Computed values

Compound; Symmetry; System; Theory; Remark; Surface energy [J m⁻²]
Zn3Al2S6; R3; (01-12) surface; r2SCAN+rVV10; -; 0.9
GaMg₂BiN₄; Pmn2₁; (001)-oriented surface; r²SCAN; may be polar; 1.7
Ga₃Y₅; P6₃/mcm; (213̄2)-oriented surface; r²SCAN; -; 1.2
γ-AlBaF₅; -; (001)-oriented surface; r2SCAN+rVV10; -; 0.7
Co₃Fe₄Ge; R3̄m; (0001)-oriented surface; r²SCAN; -; 1.9
SnLi; Fd3̄m; (211)-oriented surface; r2SCAN+rVV10; -; 0.2
Pd₂₀Te₇; R3̄; (112̄3)-oriented surface; r2SCAN+rVV10; -; 1.2
Sr₅Li₆; Cmmm; (010)-oriented surface; r²SCAN; -; 0.4
GaLiPo₂; I4̄2d; (110)-oriented surface; r2SCAN+rVV10; -; 0.4
HfAgRbSe₃; Cmcm; (010)-oriented surface; r²SCAN; -; 0.3
P₂S₃; Pnma; (610)-oriented surface; r2SCAN+rVV10; -; 0.0
Al₂Fe₃Si₄; Cmcm; (110)-oriented surface, spin-paired calculation; r²SCAN; -; 1.9
MnB; Cmcm; (111)-oriented surface; r²SCAN; -; 2.4
Pm4HgS2; P63/mmc; (10-10) surface; r2SCAN+rVV10; -; 0.9
Zr₂Ge; I4/mcm; (101)-oriented surface; PBEsol; -; 2.1
ZrTi3N4; R-3m; (01-15) surface; r²SCAN; -; 1.8
Cd₂MgSe₂S; Cmc2₁; (110)-oriented surface; r²SCAN; -; 0.4
Pb₂Ag₃Cl₇; Cm; (010)-oriented surface; r2SCAN+rVV10; -; 0.4
GaSc₂C MAX phase; -; (0001)-oriented surface; r²SCAN; -; 1.4
Cu3TaSe2S2; Cmm2; (110) surface; r²SCAN; may be polar; 0.7
AgCu₄Zr; F4̄3m; (331)-oriented surface; r²SCAN; -; 1.9
Zr3Ge2; P4/mbm; (211) surface; r²SCAN; -; 1.8
Sn₂InPd; P4/mmm; (101)-oriented surface; r2SCAN+rVV10; perhaps lowered by a distortion; 0.1
Ag₃GeTe₄; I4̄2m; (112)-oriented surface; r2SCAN+rVV10; -; 0.5